Calculated properties

crystal, symmetry, method, result
BaSrBiSbO₆, R3, r2SCAN meta-GGA, principal component of the electric field gradient at the barium site 6.80 ×10²¹ V/m²; Ba quadrupolar asymmetry parameter η_Q 0.00; abs(C_Q) for Ba 38.8 MHz; max. NQR freq. (Ba) 19.4 MHz; principal component of the electric field gradient at the strontium site 4.57 ×10²¹ V/m²; Sr quadrupolar asymmetry parameter η_Q 0.00
Nb₃MoGa, Imma, r2SCAN meta-GGA, principal component of the electric field gradient at the molybdenum site 0.58 ×10²¹ V/m²; Mo quadrupolar asymmetry parameter η_Q 0.11; abs(C_Q) for Mo 0.306 MHz; max. NQR freq. (Mo) 0.092 MHz
Ba₃Ag₃Sn, C2/m, r2SCAN meta-GGA, principal component of the electric field gradient at the tin site 8.81 ×10²¹ V/m²; Sn quadrupolar asymmetry parameter η_Q 0.80
Bi₂GeO₅, Pnma, r2SCAN meta-GGA, principal component of the electric field gradient at the germanium site 11.8 ×10²¹ V/m²; Ge quadrupolar asymmetry parameter η_Q 0.33; abs(C_Q) for Ge 56.0 MHz; max. NQR freq. (Ge) 9.26 MHz
ZrReSi, P-62m, r2SCAN meta-GGA, principal component of the electric field gradient at the zirconium site 5.39 ×10²¹ V/m²; Zr quadrupolar asymmetry parameter η_Q 0.48; abs(C_Q) for Zr 22.9 MHz; max. NQR freq. (Zr) 6.60 MHz; principal component of the electric field gradient at the rhenium site 19.9 ×10²¹ V/m²; Re quadrupolar asymmetry parameter η_Q 0.13
La₂CrB₁₀, Pbam, r2SCAN meta-GGA, principal component of the electric field gradient at the lanthanum site 3.56 ×10²¹ V/m²; La quadrupolar asymmetry parameter η_Q 0.83; abs(C_Q) for La 17.7 MHz; max. NQR freq. (La) 3.52 MHz; principal component of the electric field gradient at the chromium site -4.11 ×10²¹ V/m²; Cr quadrupolar asymmetry parameter η_Q 0.16
Li₂AgSiF₈, Cmmm, r2SCAN meta-GGA, principal component of the electric field gradient at the lithium site -0.039 ×10²¹ V/m²; Li quadrupolar asymmetry parameter η_Q 0.17; abs(C_Q) for Li 0.038 MHz; max. NQR freq. (Li) 0.019 MHz; principal component of the electric field gradient at the silver site 11.1 ×10²¹ V/m²; Ag quadrupolar asymmetry parameter η_Q 0.44
AgCu2SiF8, P-1, r²SCAN+U, principal component of the electric field gradient at the silver site 10.4 ×10²¹ V/m²; Ag quadrupolar asymmetry parameter η_Q 0.92; principal component of the electric field gradient at the copper site 8.18 ×10²¹ V/m²; Cu quadrupolar asymmetry parameter η_Q 0.74; abs(C_Q) for Cu 43.5 MHz; max. NQR freq. (Cu) 23.7 MHz
Sr₂Fe₃O₃Se₂, Pbam, r2SCAN meta-GGA, principal component of the electric field gradient at the strontium site -3.13 ×10²¹ V/m²; Sr quadrupolar asymmetry parameter η_Q 0.69; abs(C_Q) for Sr 23.1 MHz; max. NQR freq. (Sr) 3.70 MHz; principal component of the electric field gradient at the selenium site 8.45 ×10²¹ V/m²; Se quadrupolar asymmetry parameter η_Q 0.18
La8Ag2Al, C2/m, r2SCAN meta-GGA, principal component of the electric field gradient at the silver site -6.92 ×10²¹ V/m²; Ag quadrupolar asymmetry parameter η_Q 0.79; principal component of the electric field gradient at the aluminum site -1.43 ×10²¹ V/m²; Al quadrupolar asymmetry parameter η_Q 0.61; abs(C_Q) for Al 5.08 MHz; max. NQR freq. (Al) 1.43 MHz
BaHf(PO4)2, P-3, r2SCAN meta-GGA, principal component of the electric field gradient at the barium site 3.60 ×10²¹ V/m²; Ba quadrupolar asymmetry parameter η_Q 0.00; abs(C_Q) for Ba 20.6 MHz; max. NQR freq. (Ba) 10.3 MHz; principal component of the electric field gradient at the hafnium site -11.5 ×10²¹ V/m²; Hf quadrupolar asymmetry parameter η_Q 0.00
Li10N3At, P-6m2, r2SCAN meta-GGA, principal component of the electric field gradient at the nitrogen site 0.76 ×10²¹ V/m²; N quadrupolar asymmetry parameter η_Q 0.44; abs(C_Q) for N 0.375 MHz; max. NQR freq. (N) 0.322 MHz; principal component of the electric field gradient at the astatine site -7.37 ×10²¹ V/m²; At quadrupolar asymmetry parameter η_Q 0.00
Cs3YTh2Se6, C2/m, r²SCAN+rVV10, principal component of the electric field gradient at the yttrium site 0.38 ×10²¹ V/m²; Y quadrupolar asymmetry parameter η_Q 0.12; principal component of the electric field gradient at the thorium site 6.25 ×10²¹ V/m²; Th quadrupolar asymmetry parameter η_Q 0.00; abs(C_Q) for Th 470 MHz; max. NQR freq. (Th) 141 MHz
MnRu5Si4, P4/mmm, r2SCAN meta-GGA, principal component of the electric field gradient at the manganese site 1.72 ×10²¹ V/m²; Mn quadrupolar asymmetry parameter η_Q 0.10; abs(C_Q) for Mn 13.8 MHz; max. NQR freq. (Mn) 4.12 MHz
Au4Ge, Cmmm, r2SCAN meta-GGA, principal component of the electric field gradient at the germanium site 5.76 ×10²¹ V/m²; Ge quadrupolar asymmetry parameter η_Q 0.07; abs(C_Q) for Ge 27.3 MHz; max. NQR freq. (Ge) 4.55 MHz
ZnZr₆N₄, Cmcm, r2SCAN meta-GGA, principal component of the electric field gradient at the zinc site 2.75 ×10²¹ V/m²; Zn quadrupolar asymmetry parameter η_Q 0.01; abs(C_Q) for Zn 8.11 MHz; max. NQR freq. (Zn) 2.43 MHz
C₁₀H₁₄AgNO₆S, P2₁, r²SCAN+rVV10, principal component of the electric field gradient at the silver site 15.7 ×10²¹ V/m²; Ag quadrupolar asymmetry parameter η_Q 0.90; principal component of the electric field gradient at the nitrogen site -6.89 ×10²¹ V/m²; N quadrupolar asymmetry parameter η_Q 0.38; abs(C_Q) for N 3.40 MHz; max. NQR freq. (N) 2.88 MHz
AuZn₆Ga₂, Immm, r2SCAN meta-GGA, principal component of the electric field gradient at the gallium site 0.26 ×10²¹ V/m²; Ga quadrupolar asymmetry parameter η_Q 0.95; abs(C_Q) for Ga 1.09 MHz; max. NQR freq. (Ga) 0.621 MHz
Gd₂Ni₂Cu, Immm, r2SCAN meta-GGA, principal component of the electric field gradient at the gadolinium site 9.23 ×10²¹ V/m²; Gd quadrupolar asymmetry parameter η_Q 0.21; abs(C_Q) for Gd 283 MHz; max. NQR freq. (Gd) 143 MHz; principal component of the electric field gradient at the nickel site 6.16 ×10²¹ V/m²; Ni quadrupolar asymmetry parameter η_Q 0.27
NbN, I4₁md, r2SCAN meta-GGA, principal component of the electric field gradient at the niobium site -3.87 ×10²¹ V/m²; Nb quadrupolar asymmetry parameter η_Q 0.42; abs(C_Q) for Nb 30.0 MHz; max. NQR freq. (Nb) 4.92 MHz; principal component of the electric field gradient at the nitrogen site -1.09 ×10²¹ V/m²; N quadrupolar asymmetry parameter η_Q 0.44
TiTa₂Sb, P4₂/mmc, r2SCAN meta-GGA, principal component of the electric field gradient at the titanium site 0.34 ×10²¹ V/m²; Ti quadrupolar asymmetry parameter η_Q 0.51; abs(C_Q) for Ti 2.01 MHz; max. NQR freq. (Ti) 0.419 MHz; principal component of the electric field gradient at the tantalum site -8.37 ×10²¹ V/m²; Ta quadrupolar asymmetry parameter η_Q 0.70
TiZnInGa, Pmmm, r2SCAN meta-GGA, principal component of the electric field gradient at the gallium site 7.72 ×10²¹ V/m²; Ga quadrupolar asymmetry parameter η_Q 0.15; abs(C_Q) for Ga 31.9 MHz; max. NQR freq. (Ga) 16.0 MHz
Ba₈Pt₂AuIn, P2/m, r2SCAN meta-GGA, principal component of the electric field gradient at the indium site -4.91 ×10²¹ V/m²; In quadrupolar asymmetry parameter η_Q 0.88; abs(C_Q) for In 91.6 MHz; max. NQR freq. (In) 14.3 MHz
SnGeF₆, C2/c, r2SCAN meta-GGA, principal component of the electric field gradient at the tin site -10.0 ×10²¹ V/m²; Sn quadrupolar asymmetry parameter η_Q 0.12; principal component of the electric field gradient at the germanium site -6.90 ×10²¹ V/m²; Ge quadrupolar asymmetry parameter η_Q 0.76; abs(C_Q) for Ge 32.7 MHz; max. NQR freq. (Ge) 5.19 MHz
FeMo₃S₄, P-1, r2SCAN meta-GGA, principal component of the electric field gradient at the iron site -9.25 ×10²¹ V/m²; Fe quadrupolar asymmetry parameter η_Q 0.47
BiSbS₃, C2/m, r²SCAN+rVV10, principal component of the electric field gradient at the bismuth site 17.5 ×10²¹ V/m²; Bi quadrupolar asymmetry parameter η_Q 0.34; abs(C_Q) for Bi 179 MHz; max. NQR freq. (Bi) 29.5 MHz; principal component of the electric field gradient at the antimony site -15.5 ×10²¹ V/m²; Sb quadrupolar asymmetry parameter η_Q 0.16
Na2MgZnF6, P21/c, r2SCAN meta-GGA, principal component of the electric field gradient at the sodium site -0.62 ×10²¹ V/m²; Na quadrupolar asymmetry parameter η_Q 0.38; abs(C_Q) for Na 1.56 MHz; max. NQR freq. (Na) 0.798 MHz; principal component of the electric field gradient at the magnesium site 0.13 ×10²¹ V/m²; Mg quadrupolar asymmetry parameter η_Q 0.90
Sr₃Ni₂Cu₂Sb₄, P-3m1, r²SCAN+rVV10, principal component of the electric field gradient at the nickel site 2.54 ×10²¹ V/m²; Ni quadrupolar asymmetry parameter η_Q 0.00; abs(C_Q) for Ni 9.93 MHz; max. NQR freq. (Ni) 4.97 MHz; principal component of the electric field gradient at the copper site 8.29 ×10²¹ V/m²; Cu quadrupolar asymmetry parameter η_Q 0.00
C₂H₄K₂N₈O₂, P2₁/c, r²SCAN+rVV10, principal component of the electric field gradient at the oxygen site -13.0 ×10²¹ V/m²; O quadrupolar asymmetry parameter η_Q 0.76; abs(C_Q) for O 8.08 MHz; max. NQR freq. (O) 2.22 MHz
double perovskite Sr₂TmSbO₆, -, r2SCAN meta-GGA, principal component of the electric field gradient at the strontium site -4.49 ×10²¹ V/m²; Sr quadrupolar asymmetry parameter η_Q 0.52; abs(C_Q) for Sr 33.1 MHz; max. NQR freq. (Sr) 5.39 MHz; principal component of the electric field gradient at the antimony site 0.71 ×10²¹ V/m²; Sb quadrupolar asymmetry parameter η_Q 0.79
Sr2CuAu4Zn3, P-4m2, r2SCAN meta-GGA, principal component of the electric field gradient at the copper site 1.89 ×10²¹ V/m²; Cu quadrupolar asymmetry parameter η_Q 0.00; abs(C_Q) for Cu 10.1 MHz; max. NQR freq. (Cu) 5.03 MHz
CuAu-ordered InGaSb₂, P-4m2, r²SCAN+rVV10, principal component of the electric field gradient at the indium site -1.77 ×10²¹ V/m²; In quadrupolar asymmetry parameter η_Q 0.00; abs(C_Q) for In 33.1 MHz; max. NQR freq. (In) 5.52 MHz; principal component of the electric field gradient at the gallium site 0.78 ×10²¹ V/m²; Ga quadrupolar asymmetry parameter η_Q 0.00